{"compound": "kyanite (Al2SiO5)", "system": "tungsten-on-aluminum substitution (WAl) (site 1 of 4), substitution level 1/8", "method": "PBEsol", "substitution energy [eV]": 6.8}
{"compound": "PbSe2", "space_group": "#205", "system": "bismuth-on-selenium substitution (BiSe), substitution level 1/16", "method": "PBEsol", "substitution energy [eV]": 0.8}
{"compound": "T′-phase CuLa2O4", "system": "rhodium-on-copper substitution (RhCu), substitution level 1/5", "method": "MACE-MPA-0 (machine-learned potential)", "substitution energy [eV]": 0.5}
{"compound": "MoW7Nb2Ta2", "space_group": "#156", "system": "zirconium-on-niobium substitution (ZrNb) (14-fold site), substitution level 1/6", "method": "PBEsol", "substitution energy [eV]": 0.5}
{"compound": "β-B3Si", "system": "palladium-on-boron substitution (PdB) (site 2 of 4), substitution level 1/24", "method": "r2SCAN", "substitution energy [eV]": 4.2}
{"compound": "V5Se4", "space_group": "#87", "system": "lanthanum-on-vanadium substitution (La_V) (12-fold site), substitution level 1/15", "method": "HSE06", "substitution energy [eV]": 4.1}
{"compound": "AgPtNb6", "space_group": "#200", "system": "nickel-on-platinum substitution (NiPt), substitution level 1/4", "method": "AM05", "remark": "doubtful: it includes the strain energy of another functional's geometry", "substitution energy [eV]": 1.6}
{"compound": "CdCu2GeTe4", "space_group": "#121", "system": "chromium-on-copper substitution (CrCu), substitution level 1/8", "method": "r2SCAN", "substitution energy [eV]": 0.4}
{"compound": "hexagonal HgO", "system": "thallium-on-mercury substitution (TlHg), substitution level 1/12", "method": "BEEF-vdW", "remark": "doubtful: it includes the strain energy of another functional's geometry", "substitution energy [eV]": -0.6}
{"compound": "NbTaAsP", "space_group": "#9", "system": "germanium-on-arsenic substitution (GeAs) (site 1 of 2), substitution level 1/8", "method": "N12", "substitution energy [eV]": 0.9}
{"compound": "L12 TaRh3", "space_group": "Pm-3m", "system": "Mo substituting for Rh, 1 in 24", "method": "optB88-vdW", "remark": "doubtful: it includes the strain energy of another functional's geometry", "substitution energy [eV]": 1.1}
{"compound": "Hf2ScLiO6", "space_group": "#146", "system": "cobalt-on-lithium substitution (CoLi), substitution level 1/4", "method": "TM", "remark": "doubtful: it includes the strain energy of another functional's geometry", "substitution energy [eV]": 3.7}
{"compound": "Al2Ti5CN2", "space_group": "#166", "system": "bismuth-on-titanium substitution (BiTi) (next to 6 N), substitution level 1/20", "method": "r2SCAN", "substitution energy [eV]": 10.0}
{"compound": "Ca4PdO6", "space_group": "R-3c", "system": "K substituting for Ca (6-fold site), 1 in 16", "method": "HSE06", "remark": "doubtful: it includes the strain energy of another functional's geometry", "substitution energy [eV]": 6.3}
{"compound": "4H-NbSe2", "system": "tellurium-on-selenium substitution (TeSe) (site 3 of 4), substitution level 1/24", "method": "rev-vdW-DF2", "substitution energy [eV]": 0.7}
{"compound": "SiS2", "space_group": "P21/c", "system": "Zn substituting for Si, 1 in 12", "method": "MACE-MPA-0+D3(BJ) (machine-learned potential)", "substitution energy [eV]": 1.9}